Simulation summary

When a Ti_Ga center in GaN (each chemical potential set to the energy per atom of the pure element) is calculated with HSE06 (remark: a hybrid suits this metal reservoir poorly; not checked against measurements), the E_form (EF at midgap) is -2.22 eV, the thermodynamically stable charge state at EF = E_VBM + Eg/2 is 1 e, the ΔEf(q = +1) with the Fermi energy at the VBM is -3.82 eV and the ΔEf(q = 0) with the Fermi energy at the VBM is -0.83 eV.
We ran r²SCAN + Boltzmann transport with a constant relaxation time on RbAu₅ (P6/mmm) (r²SCAN geometry) (remark: this method missed its lab check on Hall coefficients for a constant mean free path; a component's sign depends on the scattering that is assumed) and found that its normal Hall coefficient at 295 K (low field along a, negative for n-type conduction) is 0.598 ×10⁻¹⁰ m³/C, its RH (ordinary, B → 0, B ∥ c, T = 295 K, negative if electron-like) is -2.21 ×10⁻¹⁰ m³/C and its direction-averaged initial slope dρ_H/dB of the ordinary Hall resistivity at 295 K (negative if electron-like) is -0.337 ×10⁻¹⁰ m³/C.
When SiFI adsorbed on Ru/Si-terminated CsCl-type RuSi(110) is calculated with rev-vdW-DF2, the shortest adsorbate-to-substrate Si–Ru bond distance is 2.42 Å, the d_min(Si_ads-Si_surf) is 2.88 Å, the fluorine–silicon bond length in the adsorbate is 1.62 Å and the silicon–iodine bond length in the adsorbate is 2.51 Å.
When a Ga atom (bonded to 5 O; 2.55 Å from the defect) at interstitial H (charge -1; as a hydroxyl; nearest metals Zn at 2.4 Å, Zn at 2.5 Å, Ga at 2.5 Å, Zn at 2.8 Å and In at 3.1 Å) in amorphous mixed oxide of indium, gallium and zinc in the atomic proportions 1:3:2 is calculated with r2SCAN (remark: such values missed their lab check; a learned potential made the glass; metals trap two of the electrons, and in HSE06 such forms are almost never as stable as charge +1; includes a lasting rearrangement of the glass), the ⁷¹Ga QCC (C_Q) is 14.1 MHz and the asymmetry parameter η of the electric field gradient tensor is 0.81.
When dissociation of adsorbed SiClOC(CH₃)(CHC(CH₃)(O)) into adsorbed SiOC(CH₃)(CHC(CH₃)(O)) and an adsorbed Cl atom on the Co/Si-terminated (100) surface of CoSi is calculated with RPBE//rev-vdW-DF2 (remark: not checked against measurements), the energy of reaction with all species adsorbed separately is 0.12 eV.
We ran LDA on P21/c-phase Hf₀.₅Zr₀.₅O₂ doped with yttrium (6.25% of cations), with oxygen vacancies on 1.56% of oxygen sites for charge compensation and on another 3.12% without compensation (fully relaxed, single Hf₁₅Zr₁₅Y₂O₆₁ SQS) (remark: not checked against measurements; an electronic state is unsure) and found that its energy referenced to the polar Pca21 structure is -22.1 meV per formula unit.
When the gas-phase reaction Ti(C5Me5)(OiPr)3 → Ti(C5Me5)(OH)(OiPr)2 + propene is calculated with ωB97M(2)//PBE0-D3(BJ) (remark: not checked against measurements), the ΔH‡ (298 K), one step is 247.3 kJ mol⁻¹.
We ran r²SCAN+rVV10 on a single Ir adatom on one layer of pseudomorphic Cu on Ir(111) (remark: the added element's arrangement is assumed) and found that its energy change for site exchange with a surface atom is -1.708 eV.
When an In atom (bonded to 6 O; 3.89 Å from the defect) at an O vacancy (charge 0; the missing O was bonded to 3 In and 1 Ga; nearest metals Ga at 1.8 Å, In at 1.8 Å, In at 2.2 Å, In at 2.5 Å and Ga at 3.3 Å) in a-In-Ga-O (cation ratio In:Ga = 1:1) is calculated with HSE06 on r²SCAN geometries (remark: such values missed their lab check, which had only other elements; a learned potential made the glass), the ¹¹⁵In NMR quadrupolar coupling parameter C_Q is -191 MHz.
When a C_N center in h-BN (P6₃/mmc) is calculated with G0W0@r²SCAN + r²SCAN+rVV10 relaxation energies (remark: the host's gap may be too narrow; not converged with the cell's size; not checked against measurements), the (-1/0) charge transition level above the VBM is 2.90 eV.
We ran r²SCAN with semicore states on a Zn atom (bonded to 5 O at 1.96 to 2.29 Å) in a-In-Zn-O (cation ratio In:Zn = 1:3) (pristine structure from quench run 2) (remark: such values missed their lab check; a learned potential made the glass) and found that its ⁶⁷Zn NQCC (C_Q) is -17.1 MHz.
We ran scalar-relativistic LDA on an isolated pair of neutral F and Zr atoms (lowest electronic state found, relative to the separate atoms) (remark: not checked against measurements) and found that its energy relative to the separated atoms at R = 1 Å is 43.15 eV, its energy relative to the separated atoms at R = 1.1 Å is 23.77 eV, its energy relative to the separated atoms at R = 1.2 Å is 11.43 eV, its energy relative to the separated atoms at R = 1.3 Å is 3.378 eV, its energy relative to the separated atoms at R = 1.4 Å is -1.734 eV and its energy relative to the separated atoms at R = 1.5 Å is -4.847 eV.
When the reaction [C2H5O]* + MoO2Cl2 → Cl* + [C2H5O]MoO2Cl* at a full inhibitor layer of ethanol (bound by EtOH → C2H5O* + ½ H2; 5.4 per nm²), less one molecule per cell, on clean (0001) facet of Co (supercell area 1.47 nm², p_gas = 10 Pa) is calculated with transition-state theory on r²SCAN+rVV10 (remark: not checked against measurements; a lower path may exist; from a constrained structure, not a true saddle; the reference layer relaxed to a lower form; the top may be a constrained point on the way into the layer; with estimated vibrations), the Arrhenius activation energy referenced to the adsorbed state at 400 °C is 1.91 eV, the log10 of the prefactor of the reaction from the adsorbed state in s⁻¹ at 400 °C is 13.6, the log10[k(400 °C)/s⁻¹] for the adsorbed precursor state reacting is -0.7, the log10 kr (reverse reaction, kr in s⁻¹) at 400 °C is -3.3 and the log10 γ (γ = reaction probability per collision) at 400 °C is -0.4.
We ran ωB97M-V//ωB97X-D3(BJ) on the gas-phase dissociation TeH(OMe)⁺ → Te(OMe) + H⁺ (remark: not checked against measurements) and found that its reaction energy for dissociation at 0 K is 7.71 eV.
When the reaction Mo(CO)6 → Mo(CO)5* + CO at a full inhibitor layer of hexafluoroacetylacetone (enol) (bound by Hhfac + OH* → C5HO2F6* + H2O; 2.7 per nm²) on amorphous Al2O3 with 7.2 OH per nm² (1.11 nm² cell) is calculated with HSE06-D3(BJ)//r²SCAN+rVV10 (remark: not checked against measurements; from a constrained structure, not a true saddle; one patch of a glass that a learned potential made; the slab has a lower form), the ΔETS (vs. separated reactants) is 7.36 eV and the energy barrier with respect to the adsorbed state is 7.80 eV.
When an O atom (bonded to 2 In and 1 Zn at 1.98 to 2.06 Å) in amorphous mixed oxide of indium, gallium and zinc in the atomic proportions 2:2:1 (pristine structure from quench run 2) is calculated with LAK on r²SCAN geometries (remark: such values missed their lab check; a learned potential made the glass), the electric quadrupole coupling constant C_Q of the O-17 nucleus is 4.89 MHz.
When a free-standing ZrO₂ slab (parent phase: non-polar orthorhombic Pbcn, orientation: (111), cation layers: 3) (pristine surface, indexed using lattice parameters 5.0, 5.6 and 5.2 Å) is calculated with r²SCAN+rVV10 (remark: this method missed its lab check; the Pbcn crystal isn't quite a minimum; the film left that phase as it relaxed, and what it became depends on the search), the deviation of the cation interplanar spacing d_1,2 from its bulk value (planes indexed from the surface, averaged over the two film surfaces) is -5.7 %.
When an O(Hf)3 dangling-bond defect near the a-HfO₂/ML-MoS₂ interface (z = 2.0 Å into amorphous HfO₂, with z = 0 at interface 1) is calculated with TASK (remark: one site in one model; shallow levels aren't counted; the carrier is trapped on other atoms nearby), the equilibrium charge state at EF = E_VBM of monolayer MoS₂ is 0.00 e and the most stable charge state for EF at the CBM of single-layer MoS₂ is -1 e.
We ran r²SCAN+rVV10 on tetragonal (P42/nmc) ZrO2 with Sc on 6.25% of the cation sites and Nb on 6.25% of the cation sites (stress-free, one quasi-random Zr28Sc2Nb2O64 cell) and found that its ECN of O is 3.2 and its d_mean(O), bond length is 2.136 Å.
When the dissociation of PtOF₂ into PtOF and F in the gas phase is calculated with CCSD(T)//ωB97X-D3(BJ) (remark: not checked against measurements; a ground state's spin is unsure), the D_0 is 2.66 eV.
We ran r2SCAN on TaN (P6̄m2) (WC-type, uniaxial tension along [0001], other stress components relaxed) and found that its separation of the tantalum–nitrogen neighbours most extended by the load at 12.5% applied tensile strain is 2.329 Å and its separation of the tantalum–nitrogen neighbours most extended by the load at 15% applied tensile strain is 2.352 Å.
We ran r²SCAN on HSE06 geometries on F on O's site next to a vacancy of Ga in beta-Ga2O3 (C2/m) (charge +1, spin 3/2, on the Ga site with 4 O at a mean 1.84 Å and the O site with 3 Ga at a mean 1.91 Å, about Cs symmetry, nucleus: Ga with 6 O at 1.91 to 2.12 Å, 4.51 Å from the atom with the most spin) (remark: the ground state is unsure; the isotropic part lacks core polarization; in a test radical the isotropic part was over 25% off the all-electron value) and found that its A_iso(⁶⁹Ga) is -28.9 MHz and its dipolar hyperfine coupling T(⁶⁹Ga) (A∥ = A_iso + 2T) is 0.37 MHz.
We ran r²SCAN+rVV10 on a t-HfO₂ (101) slab in vacuum (P42/nmc, 6 cation layers) (Miller indices based on a 3.6 × 3.6 × 5.2 Å unit cell, unpassivated, 2 Al_Hf + 1 V_O per 45 Å² cell, Al in the surface cation layer) (remark: not checked against measurements; the doped film is only metastable; the k-mesh can miss a band edge) and found that its IE (dopant-side face) is 7.27 eV, its IP (far surface) is 7.13 eV, its surface electron affinity on the side of the slab closer to the dopants is 2.51 eV, its electron affinity of the far surface is 2.37 eV and its calculated bandgap energy (counting any surface states) is 4.8 eV.
We ran r2SCAN on Ti on B's site in zinc-blende BP (F-43m) (charge +1, Ti relaxed off the site) and found that its off-center displacement of Ti is 0.84 Å.